Calculated properties

According to a mean-field microkinetic model on rev-vdW-DF2 (worse than guessing on published processes), thermal ALD of Mo5Si3 on Si-terminated Mo5Si3(110) from MoH2Cp2, then SiCl4, then H2 (doses: 10 Pa for 2 s then 100 Pa for 10 s then 100 Pa for 10 s, with 5 s purges) (remark: this model missed its lab check; the model has no sink for the precursor's carbon, so any that stays limits growth; some by-products' volatility is assumed; no growth of Mo5Si3, with solid SiC favoured; that may be false, as this functional puts deposition too far uphill) has a net growth per cycle (GPC) of Mo at 400 °C of 0.00 atoms/nm² and a net growth per cycle (GPC) of Si at 400 °C of 0.00 atoms/nm².
According to a mean-field microkinetic model on RPBE//rev-vdW-DF2 (worse than guessing on published processes), the MoH2(EtCp)2/H2O thermal ALD process for Mo on Mo(110) (doses: 10 Pa for 2 s then 100 Pa for 10 s, with 5 s purges) (remark: this model missed its lab check; the precursor already loosens a ligand as it lands; the model has no sink for the precursor's carbon, so any that stays limits growth; saturation is unsure, as dense layers rebuild the surface; self-limited growth, with solid Mo2C favoured; the precursor alone deposits more if its residues can form a compound) has a net growth per cycle (GPC) of Mo at 400 °C of 8.2 atoms/nm².